Computed values

ordered Al0.25Ga0.75Sb [P-43m]
functional: MS2
remark: doubtful: it includes the strain energy of another functional's geometry
energy of mixing from GaSb and AlSb in the F-43m structure: 1.419 meV/atom